Calculated properties

Calculations on the (101̄0) surface plane of Mg₂MnPd₃ in P3̄m1 (11.4 Å film) with DFT (PBEsol) (remark: not the ground state) yield a magnetic moment per atom of 0.7 Bohr magnetons per atom. With TASK, we obtain for FePtCu in Imm2 a magnetic moment per atom of 1.2 Bohr magnetons per atom. Calculations on a (110) film of Mg2Sc2MnS6 (about 10 Å thick (on the ordered crystal's own axes), with Te for the outermost S) with DFT (PBEsol) yield a magnetic moment per atom of 0.5 Bohr magnetons per atom. With DFT (PBEsol), we obtain for a slab cut parallel to the (110) plane of TiPt₂Al (about 8 Å thick, with Ga for the outermost Al) (remark: doubtful) a magnetic moment per atom of 0.2 Bohr magnetons per atom.